Simulation summary

- ferroelectric orthorhombic hafnium oxide, (V_Hf + Ti_Hf) complex: PBE0 (remark: Ti_Hf–v_Hf can rearrange into a lower defect; v_Hf can rearrange into a lower defect) association energy (Ti_Hf[0] + V_Hf[2-] -> (Ti_Hf–V_Hf)[2-], energy cost of separating the pair) 0.52 eV